Computed values

CsAlS2 in C2/c, +0.8% [010] uniaxial strain by PBEsol => static dielectric constant 8.0
8H-SiC in P63mc, +3% uniaxial strain along [0001] by GFN1-xTB (tight binding) => calculated bandgap energy 2.07 eV; vs experiment: unstrained SiC (8H, P63mc): band gap = 2.86 eV (indirect, exciton gap)